Q: What does r2SCAN with HSE06 band edges give for the Si self-interstitial in pseudowollastonite (monocalcium silicate) (space group #15) (in the growth that favours it most) (remark: further charges may be stable)?
A: The formation energy at the VBM for charge state +4 is -10.69 eV, the formation energy at the VBM for charge state +3 is -6.84 eV, the formation energy at the VBM for charge state +2 is -4.31 eV, the formation energy at the VBM for charge state +1 is 0.36 eV and the formation energy at the VBM for charge state 0 is 4.89 eV.

Q: What does r2SCAN+rVV10 with HSE06 band edges give for interstitial H in LiNb6Cl19 (space group Pmma) (in the growth that favours it most)?
A: The formation energy at the VBM for charge state +1 is 0.55 eV, the formation energy at the VBM for charge state 0 is 1.40 eV and the formation energy at the VBM for charge state -1 is 2.94 eV.

Task: estimate the r2SCAN with HSE06 band edges result for a C-for-N substitution in Ca3VN3 (space group #63) (site 8g at 0.19 0.62 0.25, in the growth that favours it most).
Answer: ΔHf (EF = E_VBM + Eg/2) 1.20 eV

Q: What does r2SCAN meta-GGA give for a substitutionally disordered alloy of Lu2Ru0.75Sn1.25O7 (space group #227)?
A: The average first-neighbour Ru–O interatomic distance is 2.00 Å and the average first-neighbour Sn–O interatomic distance is 2.04 Å.

Task: estimate the r2SCAN meta-GGA result for a (101)-oriented Hf2NbIn surface (space group #123) (Hf-terminated, with In beneath and, on the other side, Nb-terminated, with Hf beneath).
Answer: average surface energy of the two slab faces 1.98 J m-2 and average isotropic surface stress (positive = tensile) 1.0 N/m

Task: estimate the r2SCAN meta-GGA result for a (011)-oriented ZrTa2C3 surface (space group #71) (terminated by half a plane of Zr, with C beneath).
Answer: work function φ 2.1 eV

Q: What does HSE06 hybrid DFT give for Ge on Si's site next to a vacancy of Si in 4H-SiC (space group P63mc) (remark: Ge_Si–v_Si can rearrange into a lower defect; shallow levels aren't counted)?
A: The lowest stable charge state q_min is -3 e.

Task: estimate the HSE06 hybrid DFT result for a Sr-for-Rb substitution in RbHfF5 (space group #64) (remark: further charges may be stable).
Answer: (1+/0) defect level above the top of the valence band 8.38 eV and (1+/0) defect level below the bottom of the conduction band 0.73 eV